WO(P2O7) [C2/m], at a temperature of 300 K | r²SCAN+rVV10 | phonon frequency below which 50% of the heat is carried: 60 cm^-1 | phonon frequency below which 90% of the heat is carried: 328 cm^-1